Within r²SCAN with HSE06 band edges, W-site Nb (Nb_{W}) in WLa6O12 (R-3, rhombohedral) is found to have a unpaired electrons (charge +1) of 0.00, a unpaired electrons (charge 0) of 1 and a unpaired electrons (charge -1) of 0.00.

Within r²SCAN with HSE06 band edges, O vacancy in Ba2MgB6O12 (R-3) (site 18f at 0.05 0.22 0.41) is found to have a unpaired electrons (charge +2) of 0.00, a unpaired electrons (charge 0) of 0.00, a unpaired electrons (charge -1) of 1 and a unpaired electrons (charge -2) of 0.00.

Interstitial Co (Co_{i}) in rhombohedral barium titanium oxide (R3m, rhombohedral) was studied in r²SCAN with HSE06 band edges (remark: further charges may be stable), where its unpaired electrons (charge +4) equals 3, its unpaired electrons (charge +3) equals 2, its unpaired electrons (charge +2) equals 1 and its unpaired electrons (charge +1) equals 0.00.

Within r²SCAN with HSE06 band edges, a Sr interstitial (Sr_{i}) in δ′-strontium metasilicate (remark: further charges may be stable) is found to have a unpaired electrons (charge +2) of 0.00, a unpaired electrons (charge +1) of 1 and a unpaired electrons (charge 0) of 0.00.

Vanadium-site Si (Si_{V}) in α-magnesium pyrovanadate (4e (0.19, 0.02, 0.81)) was studied in r²SCAN with HSE06 band edges (remark: further charges may be stable), where its unpaired electrons (charge 0) equals 1 and its unpaired electrons (charge -1) equals 0.00.

Si-site Al (Al_{Si}) in clinopyroxene zinc metasilicate (C2/c, monoclinic) was studied in r²SCAN with HSE06 band edges (remark: further charges may be stable), where its unpaired electrons (charge 0) equals 1 and its unpaired electrons (charge -1) equals 0.00.

O-site N (N_{O}) in TiBi12O20 (I23, cubic) (8c site (0.19, 0.19, 0.19)) was studied in r²SCAN with HSE06 band edges, where its unpaired electrons (charge +2) equals 1, its unpaired electrons (charge +1) equals 0.00 and its unpaired electrons (charge -1) equals 0.00.

Within r²SCAN with HSE06 band edges, interstitial Cr in bixbyite In2O3 (Ia-3) (remark: further charges may be stable) is found to have a unpaired electrons (charge +4) of 2 and a unpaired electrons (charge +3) of 3.

Interstitial Li in Th2O(PO4)2 (Cmce) was studied in r²SCAN with HSE06 band edges (remark: further charges may be stable), where its unpaired electrons (charge +1) equals 0.00 and its unpaired electrons (charge 0) equals 1.

A Te interstitial (Te_{i}) in HgMg2Te3 (Cc, monoclinic) was studied in r²SCAN+rVV10 with HSE06 band edges (remark: further charges may be stable), where its unpaired electrons (charge +3) equals 1, its unpaired electrons (charge +2) equals 0.00 and its unpaired electrons (charge 0) equals 0.00.

Within r²SCAN+rVV10 with HSE06 band edges, interstitial Co (Co_{i}) in 2H-molybdenum(IV) sulfide is found to have a unpaired electrons (charge +1) of 2, a unpaired electrons (charge 0) of 1 and a unpaired electrons (charge -1) of 0.00.

A Ge interstitial (Ge_{i}) in alpha-trigermanium tetranitride was studied in r²SCAN with HSE06 band edges, where its unpaired electrons (charge +2) equals 0.00, its unpaired electrons (charge +1) equals 1, its unpaired electrons (charge 0) equals 0.00 and its unpaired electrons (charge -2) equals 0.00.

Within r²SCAN with HSE06 band edges, Ge-site Al (Al_{Ge}) in ordered MgSn0.5Ge0.5P2 (I-4, tetragonal) (remark: further charges may be stable) is found to have a unpaired electrons (charge 0) of 1 and a unpaired electrons (charge -1) of 0.00.

Within r²SCAN with HSE06 band edges, Cr-site P (P_{Cr}) in Cr2GaRbO8 (C2/m, monoclinic) is found to have a unpaired electrons (charge 0) of 1 and a unpaired electrons (charge -1) of 0.00.

A F interstitial (F_{i}) in ZnSrF4 (I4_1/a, tetragonal) was studied in r²SCAN with HSE06 band edges (remark: further charges may be stable), where its unpaired electrons (charge 0) equals 1 and its unpaired electrons (charge -1) equals 0.00.

Within r²SCAN with HSE06 band edges, In vacancy in In6WO12 (R-3) is found to have a unpaired electrons (charge +3) of 0.00, a unpaired electrons (charge +2) of 1, a unpaired electrons (charge +1) of 2, a unpaired electrons (charge 0) of 1, a unpaired electrons (charge -1) of 0.00 and a unpaired electrons (charge -3) of 0.00.

Within r²SCAN with HSE06 band edges, Al-site Si (Si_{Al}) in ordered Ga0.5Al1.5O3 (R-3, rhombohedral) (6c site (0, 0, 0.32)) is found to have a unpaired electrons (charge +1) of 0.00, a unpaired electrons (charge 0) of 1 and a unpaired electrons (charge -1) of 0.00.

Within r²SCAN+rVV10 with HSE06 band edges, As on W's site in 2H-WSe2 (P63/mmc) (remark: further charges may be stable) is found to have a unpaired electrons (charge 0) of 1 and a unpaired electrons (charge -1) of 0.00.

Within r²SCAN with HSE06 band edges, Al-site Be (Be_{Al}) in Al2Se3 (dialuminum triselenide) (Cc, monoclinic) (site at 0.16 0.4 0.49, multiplicity 4, Wyckoff letter a) (remark: further charges may be stable) is found to have a unpaired electrons (charge 0) of 1 and a unpaired electrons (charge -1) of 0.00.

Within r²SCAN with HSE06 band edges, Zr-site Co (Co_{Zr}) in ZrO2 (zirconium oxide) (Pca2_1, orthorhombic) is found to have a unpaired electrons (charge -3) of 2.

Within r²SCAN with HSE06 band edges, P-site C (C_{P}) in CaP (calcium monophosphide) (P-62m, hexagonal) (2e (0, 0, 0.3)) is found to have a unpaired electrons (charge +1) of 2, a unpaired electrons (charge 0) of 1 and a unpaired electrons (charge -1) of 0.00.

Within r²SCAN+rVV10 with HSE06 band edges, Te vacancy in K2Te (Fm-3m) (remark: further charges may be stable) is found to have a unpaired electrons (charge +2) of 0.00, a unpaired electrons (charge +1) of 1 and a unpaired electrons (charge 0) of 0.00.

Cu vacancy in delafossite CuInO2 (R-3m) was studied in r²SCAN with HSE06 band edges, where its unpaired electrons (charge 0) equals 1 and its unpaired electrons (charge -1) equals 0.00.

O on the Cl site (O_{Cl}) in Tm4O7BCl (P2_1/c, monoclinic) was studied in r²SCAN with HSE06 band edges, where its unpaired electrons (charge +2) equals 1, its unpaired electrons (charge +1) equals 0.00, its unpaired electrons (charge 0) equals 1 and its unpaired electrons (charge -1) equals 0.00.